Q: What does HSE06, as a correction to r2SCAN+rVV10 give for the (001) surface of CdC4N2H14Cl4 (P21/c) (remark: about 0.3 eV less on a face of like energy)?
A: The IP_HSE06 is 7.86 eV and the HSE06 electron affinity is 3.02 eV.

Q: What does r²SCAN give for tetragonal Cu2BeGeS4 (#82)?
A: The magnetization M is 0.0 μ_B/atom.

Task: estimate the HSE result for rhombohedral LaAgO2 (#166).
Answer: average volume per atom 19 Å³ per atom

Q: What does r²SCAN give for rhombohedral Sc4HfN4(0001) (#166)?
A: The work function φ is 4.5 eV.

Q: What does HSE give for monoclinic ordered BeSnAs0.5P1.5 (#5)?
A: The computed band gap is 1.5 eV.

Q: What does GGA-PBEsol give for hexagonal CaNbB4 (#191)?
A: The D_calc is 4.76 g/cm^3, the formation energy ΔEcp relative to the most competing phases is -6 meV atom⁻¹ and the total density of states (TDOS) at EF is 0.34 per eV per atom.

Q: What does r²SCAN give for monoclinic Mg3WO6(11-1) (#14)?
A: The specific surface energy is 1.3 J m⁻².

Task: estimate the r²SCAN result for a dilute Si solute in Hf3Co (Cmcm).
Answer: Si solution energy E_sol -1.43 eV, heat of solution of silicon at its solubility limit 0.94 eV and ΔV per Si atom 4.1 Å3